DFT results

Compound; Symmetry; Case; Functional; Calculated electronic band gap [eV]
Ta2O3; R-3, no. 148; -; PBEsol; 0.5
SnSeS; -; 2D slab; HSE06@PBE; 1.6
Mo2STe3; Pm, no. 6; -; HSE06; 0.0
BeZn3TeS3; R3m, no. 160; -; HSE06; 2.5